Calculated properties

According to r2SCAN + spin-orbit coupling, valence-band holes in cubic MoLiCsO4 has a Seebeck coefficient (1e+18 cm⁻³ doping, 600 K) of 865 μV K⁻¹, a Seebeck coefficient (1e+19 cm⁻³ doping, 600 K) of 667 μV K⁻¹, a Seebeck coefficient (1e+20 cm⁻³ doping, 600 K) of 468 μV K⁻¹ and a Seebeck coefficient (1e+21 cm⁻³ doping, 600 K) of 269 μV K⁻¹.
At the HSE06 + spin-orbit coupling level, valence-band holes in AlYC (space group No. 63) shows a Seebeck coefficient (1e+18 cm⁻³ doping, 600 K) of -15 μV K⁻¹, a Seebeck coefficient (1e+19 cm⁻³ doping, 600 K) of -15 μV K⁻¹, a Seebeck coefficient (1e+20 cm⁻³ doping, 600 K) of -15 μV K⁻¹ and a Seebeck coefficient (1e+21 cm⁻³ doping, 600 K) of 2 μV K⁻¹.
At the HSE06 + spin-orbit coupling level, valence-band holes in InAg2F5 (space group No. 63) shows a Seebeck coefficient (1e+18 cm⁻³ doping, 600 K) of 774 μV K⁻¹, a Seebeck coefficient (1e+19 cm⁻³ doping, 600 K) of 575 μV K⁻¹, a Seebeck coefficient (1e+20 cm⁻³ doping, 600 K) of 376 μV K⁻¹ and a Seebeck coefficient (1e+21 cm⁻³ doping, 600 K) of 174 μV K⁻¹.
At the r2SCAN + spin-orbit coupling level, valence-band holes in AlNa3F6 (space group No. 71) shows a Seebeck coefficient (1e+18 cm⁻³ doping, 600 K) of 872 μV K⁻¹, a Seebeck coefficient (1e+19 cm⁻³ doping, 600 K) of 674 μV K⁻¹, a Seebeck coefficient (1e+20 cm⁻³ doping, 600 K) of 475 μV K⁻¹ and a Seebeck coefficient (1e+21 cm⁻³ doping, 600 K) of 276 μV K⁻¹.
According to HSE06 + spin-orbit coupling, valence-band holes in NaYB4H16 (space group No. 63) has a Seebeck coefficient (1e+18 cm⁻³ doping, 600 K) of 793 μV K⁻¹, a Seebeck coefficient (1e+19 cm⁻³ doping, 600 K) of 594 μV K⁻¹, a Seebeck coefficient (1e+20 cm⁻³ doping, 600 K) of 396 μV K⁻¹ and a Seebeck coefficient (1e+21 cm⁻³ doping, 600 K) of 195 μV K⁻¹.
At the r2SCAN + spin-orbit coupling level, valence-band holes in BeSrF4 (space group No. 14) (remark: The holes are so heavy that they may hop rather than move in bands, which the calculation assumes) shows a Seebeck coefficient (1e+18 cm⁻³ doping, 600 K) of 860 μV K⁻¹, a Seebeck coefficient (1e+19 cm⁻³ doping, 600 K) of 661 μV K⁻¹, a Seebeck coefficient (1e+20 cm⁻³ doping, 600 K) of 463 μV K⁻¹ and a Seebeck coefficient (1e+21 cm⁻³ doping, 600 K) of 265 μV K⁻¹.
According to HSE06 + spin-orbit coupling, electrons as charge carriers in ZrCaGe2O7 (space group No. 5) has a Seebeck coefficient (1e+18 cm⁻³ doping, 600 K) of -495 μV K⁻¹, a Seebeck coefficient (1e+19 cm⁻³ doping, 600 K) of -299 μV K⁻¹, a Seebeck coefficient (1e+20 cm⁻³ doping, 600 K) of -126 μV K⁻¹ and a Seebeck coefficient (1e+21 cm⁻³ doping, 600 K) of -44 μV K⁻¹.
At the r2SCAN + spin-orbit coupling level, valence-band holes in sulvanite (VCu3S4) (remark: The undoped crystal's own electrons and holes change the coefficient by 10 μV/K or more up to 10¹⁸ per cm³ at 900 K, and the second set's often at heavier doping and lower temperature too. Those values hang on the gap, and on giving electrons and holes the same relaxation time. r2SCAN usually makes a gap too narrow. HSE06 gives these bands a gap of 2.01 eV) shows a Seebeck coefficient (1e+18 cm⁻³ doping, 600 K) of 690 μV K⁻¹, a Seebeck coefficient (1e+19 cm⁻³ doping, 600 K) of 493 μV K⁻¹, a Seebeck coefficient (1e+20 cm⁻³ doping, 600 K) of 299 μV K⁻¹ and a Seebeck coefficient (1e+21 cm⁻³ doping, 600 K) of 128 μV K⁻¹.